Crystal & Symmetry & System & Theory & Remark & Result \\
\hline
zinc-blende indium monophosphide & F-43m & point defect Ge$_{\mathrm{P}}$, N↑ − N↓ equivalent to 1 μB at q = 0 and 0 μB at q = -1 & HISS + one-dimensional multiphonon theory with HSE06 coupling & from an extrapolated curve; near or past the s-wave limit, so it only shows fast capture; such values missed their lab check badly, and real capture can be far faster & direct MPE hole capture cross section at 300 K (initial charge -1) 2.6e-13 cm² \\
neutral complex [Pt(C$_5$H$_7$O$_2$)(OH)$_3$(H$_2$O)$_2$] in water & - & octahedral, singlet, ligand bound by 1 C; ligand, in any protonation state: acetylacetonate & B3LYP-D4/C-PCM with no outer waters & - & r(Pt–C_lig) 2.072 Å; d$_{min}$(Pt–OH) 1.967 Å; greatest platinum–oxygen distance to coordinated OH⁻ 2.019 Å; r$_{min}$(Pt–O$_{water}$) 2.114 Å; maximum Pt–O(water) bond length 2.233 Å \\
uncovered GaN(10-10) & - & band of the antisymmetric Si-C stretch of CH3 bonded to Si (mixed with the rock of CH3 bonded to Si; the higher in wavenumber of 2 such; 2 modes per cell) at the reacting site after the step SiMe3(NMe2) → SiMe3* + NMe2*, slab model with a cell area of 1.0 nm² & DFT (PBEsol) & not checked against measurements; the product may have lower forms & I$_{IR}$ per cell (E ⊥ surface) 0.1 km/mol \\
Ta2N & P-31m & Br trapped at a vacancy of N, the lowest of the inequivalent N sites, Br next to 6 Ta and 3 N, including the vacancy's formation, Br taken from HBr with release of H2, removed N referred to the pure element & RPBE on rescaled r²SCAN geometries & not checked against measurements & dissolution energy neglecting zero-point vibrations 8.72 eV; solution energy with zero-point vibrational energy (ZPVE) evaluated at the r2SCAN level 8.75 eV \\